Simulation summary

[LDA] PtAl6Ge2 (space group P-62m): density of states within about 0.2 eV of the Fermi level = 0.274 states/eV per atom
[HSE06] marcasite-type NiSb₂: density of states within about 0.2 eV of the Fermi level = 0.331 states/eV per atom
[OFR2] L12 TiIr3 (space group Pm-3m), at 5 GPa: density of states within about 0.2 eV of the Fermi level = 0.667 states/eV per atom, mean Fermi velocity = 4.861 10⁵ m/s
[r2SCAN] Ru₃WN₄ (space group Cmm2, no. 35): density of states within about 0.2 eV of the Fermi level = 0.489 states/eV per atom
[SCAN] BiInY₆O₂ (space group Fm3̄m, no. 225), +1% uniaxial strain along [110], other dimensions held: density of states within about 0.2 eV of the Fermi level = 0.905 states/eV per atom
[rVV10] NbBTe (space group R3̄m, no. 166): density of states within about 0.2 eV of the Fermi level = 0.192 states/eV per atom, shear modulus (Hill average) = 49.23 GPa, Young's modulus (Hill average) = 120.4 GPa, elastic constant C11 = 235.8 GPa, elastic constant C12 = 60.17 GPa, elastic constant C13 = 20.61 GPa
[vdW-DF3-opt2] SiGe₄C (space group P3m1, no. 156), at 1.5 GPa: density of states within about 0.2 eV of the Fermi level = 0.089 states/eV per atom
[WC] CdAu2Sn (space group Pm), on the lattice of MgAu2Sn: density of states within about 0.2 eV of the Fermi level = 0.309 states/eV per atom, mean Fermi velocity = 9.536 10⁵ m/s
[LDA] GaLi₃ (space group Fm3̄m, no. 225): density of states within about 0.2 eV of the Fermi level = 0.383 states/eV per atom, mean Fermi velocity = 8.260 10⁵ m/s
[PBEsol] Al₃CuAu₂Y₃ (space group P6̄2m, no. 189): density of states within about 0.2 eV of the Fermi level = 0.438 states/eV per atom, shear modulus (Hill average) = 48.35 GPa, Young's modulus (Hill average) = 124.8 GPa, elastic constant C11 = 153.0 GPa, elastic constant C12 = 60.09 GPa, elastic constant C13 = 84.55 GPa
[r2SCAN] AlIn₂NSb₂ (space group P3m1, no. 156), at 6 GPa: density of states within about 0.2 eV of the Fermi level = 0.159 states/eV per atom, Drude plasma energy (mean over directions) = 2.384 eV, Drude plasma energy (in the basal plane) = 2.601 eV, Drude plasma energy (along c) = 1.876 eV, resistivity times mean free path, ρλ (mean over directions) = 54.44 10⁻¹⁶ Ω m², resistivity times mean free path, ρλ (in the basal plane) = 47.17 10⁻¹⁶ Ω m²
[HSE06] GaCu₂Si (space group P4/mmm, no. 123): density of states within about 0.2 eV of the Fermi level = 0.259 states/eV per atom
[r2SCAN] Pd₅CaSi (space group P4/mmm, no. 123): density of states within about 0.2 eV of the Fermi level = 0.248 states/eV per atom
[BEEF-vdW] Pt4Pd3In (space group I4/mmm), on the lattice of Pt4Pd3Al: density of states within about 0.2 eV of the Fermi level = 1.254 states/eV per atom
[r2SCAN] Zn₂Ir (space group P6̄2m, no. 189): density of states within about 0.2 eV of the Fermi level = 0.342 states/eV per atom
[rMS-RPBEl] Al₃Pt (space group Cmcm, no. 63): density of states within about 0.2 eV of the Fermi level = 0.281 states/eV per atom
[WC] Sn₂Ti₃Zr₃Si (space group P6̄2m, no. 189): density of states within about 0.2 eV of the Fermi level = 0.548 states/eV per atom
[HSE06] Al₂In₂N₃As (space group Pmm2, no. 25): density of states within about 0.2 eV of the Fermi level = 0.087 states/eV per atom
[optB88-vdW] Cu₂Ni₃La (space group P6/mmm, no. 191): density of states within about 0.2 eV of the Fermi level = 0.590 states/eV per atom
[LDA] YScCu2 (space group Fm-3m): density of states within about 0.2 eV of the Fermi level = 0.627 states/eV per atom, mean Fermi velocity = 4.489 10⁵ m/s
[HSE06] MoW₃ (space group Cmmm, no. 65): density of states within about 0.2 eV of the Fermi level = 0.340 states/eV per atom, mean Fermi velocity = 8.472 10⁵ m/s
[HSE12s] Au3GaBi2 (space group I4/mmm), on the lattice of Au3SnBi2 (remark: doubtful): density of states within about 0.2 eV of the Fermi level = 0.434 states/eV per atom
[BLYP] MnCo2Zn4 (space group R-3m), on the lattice of MnCo2Al4: density of states within about 0.2 eV of the Fermi level = 0.572 states/eV per atom, spin polarisation near the Fermi level = -7.37 %, largest spin moment on one atom = 3.100 μB
[r2SCAN] AlTiC₂ (space group P4/mmm, no. 123), on the lattice of HfAlC2: density of states within about 0.2 eV of the Fermi level = 0.550 states/eV per atom, mean Fermi velocity = 4.381 10⁵ m/s